Simulation summary

orthorhombic Ti3MoRu2 (space group Cmmm) was studied in PET-OMAD-S (machine-learned potential), where its GH equals 67.60 GPa, its polycrystalline Young's modulus (Hill) equals 181.2 GPa, its Poisson's ratio (Voigt–Reuss–Hill average) equals 0.340, its polycrystalline P-wave velocity equals 5.748 km s⁻¹, its transverse sound velocity vt of the polycrystalline aggregate equals 2.827 km s⁻¹ and its Debye temperature from elastic wave velocities equals 388.0 K.
orthorhombic Zr2ZnAl (space group Pmmm) was studied in SevenNet-0 (machine-learned potential), where its GH equals 26.98 GPa, its polycrystalline Young's modulus (Hill) equals 73.93 GPa, its Poisson's ratio (Voigt–Reuss–Hill average) equals 0.370, its polycrystalline P-wave velocity equals 4.671 km s⁻¹, its transverse sound velocity vt of the polycrystalline aggregate equals 2.123 km s⁻¹ and its Debye temperature from elastic wave velocities equals 266.8 K.
Within SevenNet-0 (machine-learned potential), monoclinic Cd2Sn3O8 (space group C2/m) is found to have a GH of 29.05 GPa, a polycrystalline Young's modulus (Hill) of 79.39 GPa, a Poisson's ratio (Voigt–Reuss–Hill average) of 0.367, a polycrystalline P-wave velocity of 4.654 km s⁻¹, a transverse sound velocity vt of the polycrystalline aggregate of 2.136 km s⁻¹ and a Debye temperature from elastic wave velocities of 295.8 K.
Within EAM (force field), monoclinic Co2NiPt3Cu6 (space group C2/m) is found to have a GH of 48.69 GPa, a polycrystalline Young's modulus (Hill) of 132.3 GPa, a Γ-point frequency of the computational cell's topmost phonon branch of 283.1 cm-1, an enthalpy of mixing ΔH_mix from the R-3m end members CoPtCu2 and NiPtCu2 of 0.114 meV per atom, a Poisson's ratio (Voigt–Reuss–Hill average) of 0.359 and a polycrystalline P-wave velocity of 4.119 km s⁻¹.
monoclinic ScSbO4 (space group P2_1/c) was studied in PET-MAD-S 1.6+D3(BJ) (machine-learned potential), where its GH equals 100.3 GPa, its polycrystalline Young's modulus (Hill) equals 256.1 GPa, its Poisson's ratio (Voigt–Reuss–Hill average) equals 0.277, its polycrystalline P-wave velocity equals 7.727 km s⁻¹, its transverse sound velocity vt of the polycrystalline aggregate equals 4.293 km s⁻¹ and its Debye temperature from elastic wave velocities equals 626.5 K.
Within MACE-MPA-0 (machine-learned potential), tetragonal Mo4WRu (space group P4/mmm) is found to have a GH of 82.94 GPa, a polycrystalline Young's modulus (Hill) of 227.1 GPa, a C11 of 387.2 GPa, a C12 of 249.8 GPa, a C13 of 236.6 GPa and a C33 of 383.3 GPa.
Within SevenNet-l3i5 (machine-learned potential), orthorhombic SrYAl2Ga2 (space group Imm2) is found to have a GH of 22.21 GPa, a polycrystalline Young's modulus (Hill) of 59.61 GPa, a Γ-point frequency of the computational cell's topmost phonon branch of 278.3 cm-1, an enthalpy of mixing ΔH_mix from the F-43m end members SrYAl4 and SrYGa4 of -16.22 meV per atom, a Poisson's ratio (Voigt–Reuss–Hill average) of 0.342 and a polycrystalline P-wave velocity of 4.415 km s⁻¹.
Within PET-OMat-S (machine-learned potential), orthorhombic VMoIrAu (space group Pmmm) is found to have a GH of 127.8 GPa, a polycrystalline Young's modulus (Hill) of 325.0 GPa, a Poisson's ratio (Voigt–Reuss–Hill average) of 0.271, a polycrystalline P-wave velocity of 5.243 km s⁻¹, a transverse sound velocity vt of the polycrystalline aggregate of 2.937 km s⁻¹ and a Debye temperature from elastic wave velocities of 394.4 K.
Within PET-OMat-S (machine-learned potential), CaYAg2Ge2 (space group P-3m1) is found to have a GH of 32.47 GPa, a polycrystalline Young's modulus (Hill) of 82.32 GPa, a C11 of 130.5 GPa, a C12 of 42.42 GPa, a C13 of 40.70 GPa and a C33 of 61.18 GPa.
Within PET-OMat-S (machine-learned potential), tetragonal Y2PdAg (space group P4/mmm) is found to have a GH of 25.79 GPa, a polycrystalline Young's modulus (Hill) of 69.31 GPa, a C11 of 94.36 GPa, a C12 of 66.05 GPa, a C13 of 57.69 GPa and a C33 of 114.5 GPa.
Within PET-MAD-S 1.6 (machine-learned potential), CsAlSi (space group P-6m2) is found to have a GH of 23.99 GPa, a polycrystalline Young's modulus (Hill) of 58.31 GPa, a C11 of 98.45 GPa, a C12 of 29.99 GPa, a C13 of 4.72 GPa and a C33 of 54.01 GPa.
Within PET-OMAD-S (machine-learned potential), tetragonal aluminum nitride (space group P4_2/mnm) is found to have a GH of 92.02 GPa, a polycrystalline Young's modulus (Hill) of 236.4 GPa, a ΔE relative to the WZ phase of 41.82 meV per atom, a Poisson's ratio (Voigt–Reuss–Hill average) of 0.285, an empirical-model Hv of 13.89 GPa and a polycrystalline P-wave velocity of 9.894 km s⁻¹. In the lab, AlN (P63mc) shows a shear modulus of 126 GPa (ceramic, hot-pressed), a Young's modulus of 340 GPa (ceramic, 98% AlN), a Poisson's ratio of 0.238 (ceramic, hot pressed, 2 um grains, 1% voids), a Vickers hardness of 1225 kgf/mm² (298 K) and a longitudinal speed of sound of 11.27 km/s.
BaAuGa3 (space group I4mm) was studied in PET-MAD-S 1.6 (machine-learned potential), where its GH equals 30.90 GPa, its polycrystalline Young's modulus (Hill) equals 79.05 GPa, its C11 equals 102.2 GPa, its C12 equals 26.11 GPa, its C13 equals 47.55 GPa and its C33 equals 91.26 GPa.
Within MACE-MPA-0 (machine-learned potential), tetragonal ZnInGaSe4 (space group I-4) is found to have a GH of 19.75 GPa, a polycrystalline Young's modulus (Hill) of 50.10 GPa, a Γ-point frequency of the computational cell's topmost phonon branch of 221.6 cm-1, an enthalpy of mixing ΔH_mix from the I-42m end members ZnIn2Se4 and ZnGa2Se4 of -1.077 meV per atom, a Poisson's ratio (Voigt–Reuss–Hill average) of 0.268 and a polycrystalline P-wave velocity of 3.539 km s⁻¹.
Na3Ba3AsSb2 (space group P-62m) was studied in PET-OMat-S (machine-learned potential), where its GH equals 17.24 GPa, its polycrystalline Young's modulus (Hill) equals 42.56 GPa, its C11 equals 45.59 GPa, its C12 equals 14.93 GPa, its C13 equals 17.21 GPa and its C33 equals 51.36 GPa.
Pb4SSe2Te (space group P4/mmm) was studied in GGA-PBEsol, where its GH equals 28.80 GPa, its polycrystalline Young's modulus (Hill) equals 72.90 GPa, its C11 equals 88.28 GPa, its C12 equals 55.30 GPa, its C13 equals 10.56 GPa and its C33 equals 137.2 GPa.